| compound | symmetry | case | method | result |
|---|---|---|---|---|
| MgCdZn2Te4 | I-4 | temperature: 300, bands: hse06, carriers: electrons, doping: 19 | strained cells' levels (r2SCAN, without spin-orbit coupling) | electron deformation potential 5.6 eV |
| CaPtIn2 | Cmcm | (010) surface | r2SCAN+rVV10 | E_vac − E_F 3.10 eV |
| α-lithium aluminate | - | element: Li | harmonic phonons in HSE06 (as a correction to r2SCAN's) | HSE06 rms displacement of Li along one axis at 0 K 0.0847 Å; HSE06 rms displacement of Li along one axis at 298 K 0.108 Å |
| PbSnSe2 | R-3m | - | r2SCAN+rVV10, Reuss's bound at 300 K | r2SCAN Reuss-averaged bulk modulus at 300 K 49.8 GPa |